DFT results

PBEsol+D3(BJ) gives a (0001)-oriented surface of Ga2Au2Sb (space group P6_3/mmc) (19.2 Å thick film) a work function of 4.19 eV. DFT (LDA) predicts that a (110) film of ZnZrSc2 (ca. 9 Å thick, in the ordered crystal's own setting, outermost Sc sites occupied by Y) has a work function of 3.63 eV.